Simulation summary

MoAsF (space group R3m), sheet, 3 layers; LAK (remark: doubtful); E_vac − E_VBM: 5.93 eV
ordered NbMoS0.5Se3.5 (space group P3m1), neutral selenium vacancy (site 4 of 7), 36-atom cell; optB88-vdW; N(E) within ~0.4 eV of E_F: 0.370 states/eV per atom